DFT results

[PBEsol] Hf3V3Al6C10 (P-3m1), -2.25% biaxial strain in the (0001) plane, other dimensions held: mean distance to the nearest neighbour = 2.028 Å, shortest distance from Hf to its first shell of neighbours = 2.227 Å, longest distance from Hf to its first shell of neighbours = 2.369 Å
[r2SCAN] AsGa2P (Cm, No. 8), -3% biaxial strain in the (100) plane, other dimensions held: mean distance to the nearest neighbour = 2.336 Å, shortest distance from P to its first shell of neighbours = 2.316 Å, longest distance from P to its first shell of neighbours = 2.334 Å
[r2SCAN] Hg3Sb2 (Pn-3m), on the lattice of Cd3Sb2: mean distance to the nearest neighbour = 2.929 Å, mean distance from the Hg site to its 4 nearest neighbours = 2.929 Å
[PBEsol] beta-CuPd, +2% biaxial strain in the (001) plane, other dimensions held: mean distance to the nearest neighbour = 2.600 Å, shortest distance from Pd to its first shell of neighbours = 2.600 Å, longest distance from Pd to its first shell of neighbours = 2.600 Å
[PBEsol] Al2GaP3 (I-4m2, No. 119), on the lattice of GaAl2As3: mean distance to the nearest neighbour = 2.457 Å, mean distance from the P site to its 4 nearest neighbours = 2.458 Å
[PBE] CHfNW (P4/mmm, No. 123), on the lattice of HfNbCN: mean distance to the nearest neighbour = 2.251 Å, mean distance from the W site to its 6 nearest neighbours = 2.260 Å
[PBE] Al5GaP6 (P31m, No. 157), +1.6% biaxial strain in the (0001) plane, other dimensions held: mean distance to the nearest neighbour = 2.406 Å, shortest distance from P to its first shell of neighbours = 2.406 Å, longest distance from P to its first shell of neighbours = 2.419 Å
[PBE+D3(BJ)] Hf2S3Se3Ti (P3m1, No. 156), +2.4% biaxial strain in the (0001) plane, other dimensions held: mean distance to the nearest neighbour = 2.559 Å, shortest distance from Ti to its first shell of neighbours = 2.453 Å, longest distance from Ti to its first shell of neighbours = 2.619 Å
[PBE] CdO2Zn (Pmc2_1, No. 26), +3% uniaxial strain along [001], other dimensions held: mean distance to the nearest neighbour = 2.071 Å, shortest distance from O to its first shell of neighbours = 2.009 Å, longest distance from O to its first shell of neighbours = 2.267 Å
[PBEsol] Ge3Sn (P3m1, No. 156), +3% shear strain between [1-100] and [11-20]: mean distance to the nearest neighbour = 2.518 Å, shortest distance from Sn to its first shell of neighbours = 2.590 Å, longest distance from Sn to its first shell of neighbours = 2.662 Å
[PBEsol] Al3V2As3 (R32), on the lattice of In3V2As3: mean distance to the nearest neighbour = 2.686 Å, mean distance from the Al site to its 14 nearest neighbours = 3.141 Å
[r2SCAN+rVV10] CdSe2Sn (P4mm, No. 99), on the lattice of CdSnS2: mean distance to the nearest neighbour = 2.722 Å, mean distance from the Se site to its 4 nearest neighbours = 2.764 Å
[PBEsol] GaIn2Sc3Se6Te3, freestanding sheet (remark: doubtful): mean distance to the nearest neighbour = 2.691 Å, height between the outermost atoms = 6.498 Å
[LDA] As4Ba3Sn2 (P2_1/c, No. 14), +3.6% uniaxial strain along [001], other dimensions held: mean distance to the nearest neighbour = 2.840 Å, shortest distance from Sn to its first shell of neighbours = 2.592 Å, longest distance from Sn to its first shell of neighbours = 2.810 Å
[PBE+D3(BJ)] WTiO4 (P-6m2), on the lattice of WMoO4: mean distance to the nearest neighbour = 2.017 Å, mean distance from the Ti site to its 6 nearest neighbours = 1.987 Å
[LDA] In2GaAlAs4 (R3m), -2.25% uniaxial strain along [0001], other dimensions held: mean distance to the nearest neighbour = 2.471 Å, shortest distance from Al to its first shell of neighbours = 2.419 Å, longest distance from Al to its first shell of neighbours = 2.479 Å
[PBE] GaInN2 (R-3m, No. 166), on the lattice of ScInN2: mean distance to the nearest neighbour = 2.276 Å, mean distance from the Ga site to its 6 nearest neighbours = 2.242 Å
[PBEsol] Bi2InS6Sb, freestanding sheet: mean distance to the nearest neighbour = 2.666 Å, height between the outermost atoms = 6.428 Å, lattice constant a = 3.900 Å, lattice constant b = 6.799 Å, mean distance from the S site to its first shell of neighbours = 2.772 Å
[PBE] Al8HfMn4 (I4/mmm, No. 139), +1.5% shear strain between [110] and [001]: mean distance to the nearest neighbour = 2.544 Å, shortest distance from Al to its first shell of neighbours = 2.494 Å, longest distance from Al to its first shell of neighbours = 3.174 Å
[PBE+D3(BJ)] Ga2Na2SSe3 (P3m1, No. 156), on the lattice of In2Ga2SSe3: mean distance to the nearest neighbour = 2.663 Å, mean distance from the Na site to its 4 nearest neighbours = 2.852 Å
[PBE+D3(BJ)] S3SeSnTi (P3m1, No. 156), on the lattice of HfSnS3Se: mean distance to the nearest neighbour = 2.546 Å, mean distance from the Ti site to its 6 nearest neighbours = 2.535 Å
[r2SCAN+D3(BJ)] Se8Sn3Ta (P2/m, No. 10), +1% biaxial strain in the (010) plane, other dimensions held: mean distance to the nearest neighbour = 2.653 Å, shortest distance from Sn to its first shell of neighbours = 2.689 Å, longest distance from Sn to its first shell of neighbours = 2.789 Å
[PBEsol] AlC3SiTi5 (R3m, No. 160), on the lattice of Hf5AlSiC3: mean distance to the nearest neighbour = 2.346 Å, mean distance from the Ti site to its first shell of neighbours = 2.210 Å
[PBEsol] AsMn2PTe6, freestanding sheet: mean distance to the nearest neighbour = 2.525 Å, height between the outermost atoms = 3.206 Å, lattice constant a = 6.730 Å, mean distance from the Te site to its first shell of neighbours = 2.632 Å